r2SCAN predicts that the C3Ge2Si4Sn(11-20) surface (R3m) (t_film = 7.0 Å) (remark: doubtful: it includes the strain energy of another functional's geometry) has a surface energy of 1.00 J/m2.

PBE predicts that the (110) surface of HfTi3N4 (P4/mmm) (10.9 Å film) has a surface energy of 1.22 J/m2.

PBE gives the (110) surface of Ti2CN (P4/mmm) (10.7 Å film) a surface energy of 1.40 J/m2.

PBEsol predicts that the Ni3Pd2(001) surface (Immm) (t_film = 13.3 Å) has a surface energy of 1.93 J/m2.